Computed values

a single Pt adatom on Cu(110) under 1.5% of biaxial tension by r²SCAN+rVV10 (remark: not checked against measurements) → adatom migration barrier for hopping in the most favourable direction 0.503 eV, E_d (hopping, second easiest direction) 2.051 eV, adatom–surface atom exchange barrier, E_ex 0.359 eV
single Ru adatom supported on a MoSe2 monolayer sheet by r²SCAN+rVV10 (remark: this method missed its lab check on barriers) → adatom migration barrier for hopping in the most favourable direction 0.962 eV
isolated W adatom on Al(111) with 25% Pd in the top layer by RPBE (remark: not checked against measurements; the adatom is metastable, as it's lower once it enters or rearranges the surface; it may sink or react before it hops; the adatom is partly embedded, or the surface buckles under it; functionals disagree on its spin; the added element's arrangement is assumed) → adatom migration barrier for hopping in the most favourable direction 1.198 eV, adatom–surface atom exchange barrier, E_ex 0.019 eV
F monomer on Rh(111) by RPBE (remark: the same calculation in r2SCAN+rVV10 missed its lab check on barriers) → adatom migration barrier for hopping in the most favourable direction 0.065 eV